DFT results

| Compound | System | Functional | Remark | ¹¹⁵In NQCC (C_Q) [MHz] |
|---|---|---|---|---|
| amorphous InGaZnO4 of low density (5.24 g/cm³) | In atom (bonded to 5 O at 2.00 to 2.33 Å), defect-free, quenched sample 1 | LAK on r2SCAN geometries | such values missed their lab check, which had only other elements; a learned potential made the glass | 344 |